Calculations on ZrRhB4 (space group Pbam) with DFT-r2SCAN yield a real part of the dielectric function at 633 nm of 4.7 and a dielectric loss factor ε″ at 633 nm wavelength of 17.
Calculations on V6Ga2P (space group P-62m) with DFT-r2SCAN yield a magnetic moment of 0.00 μ_B/atom.